DFT results

1. PbGe₇ (I4̄2m): r2SCAN meta-GGA wavenumber of the lowest-lying optical phonon at the Brillouin zone centre (negative if imaginary) 59.64 cm^-1
2. MoO₃ (molybdenum trioxide) (P6₃22): MN15-L calculated Eg 0.94 eV; vs experiment: MoO3 (Pnma): band gap = 2.9 eV (direct)